First-principles data

titanium monosilicide (TiSi) (space group Pnma, #62), Pd in solid solution, chemical-potential range limited by precipitation of the pure elements or by vacancies forming spontaneously, without other compounds as competing phases by PBEsol on r2SCAN geometries (remark: the same calculation in r2SCAN missed its lab check) => activation energy for Ti-vacancy-mediated diffusion at equilibrium under Ti-rich conditions, referenced to the most stable site 8.55 eV, activation energy for Ti-vacancy-mediated diffusion at equilibrium under Si-rich conditions, referenced to the most stable site 4.58 eV